formula; space group; system; method; near-Fermi-level density of states (DOS, window half-width ≈ 0.2 eV) [states/eV per atom]; spin polarization near the Fermi level [%]; highest spin magnetic moment among all atomic sites [μB]
Co₃Ni₈; C2/m; (100) facet, 3.8 Å film; PBEsol; 1.501; -76.47; 1.890